When the (11-20) surface of 2H-LiNbS2 (P63/mmc) (against: TiO2) is calculated with band alignment (HSE06, as a correction to r2SCAN+rVV10), the HSE06 conduction band offset relative to rutile TiO2 is 1.92 eV, the HSE06 valence band offset Ev(rutile TiO2) − Ev(material) is -4.16 eV and the lower of the electron and hole barriers from rutile TiO2 at the HSE06 level is -4.16 eV.